At the r2SCAN level, an ordered alloy with Ca on 1 of 8 Al sites in aluminum nitride (P63mc) (wurtzite structure, neutral Al7CaN8 cell of symmetry Cm, in tension along [0001], other stresses relaxed) (remark: the cell distorts with no load, and only one orientation of that was followed) shows a transverse strain ε_[-12-10] under an applied tensile strain of 12.2% of -1.8 %, a transverse strain ε_[-12-10] under an applied tensile strain of 12.5% of -1.8 % and a transverse strain ε_[-12-10] under an applied tensile strain of 12.8% of -1.8 %.
According to r2SCAN, tantalum mononitride (Fm-3m) (under [100] uniaxial tensile stress) (remark: in r2SCAN the structure is unstable, or nearly so, even before it's strained) has a transverse strain ε_⊥ orthogonal to [010] and the load under an applied tensile strain of 12.5% of -2.2 %, a transverse strain ε_⊥ orthogonal to [010] and the load under an applied tensile strain of 13.8% of -2.4 % and a transverse strain ε_⊥ orthogonal to [010] and the load under an applied tensile strain of 15% of -2.6 %.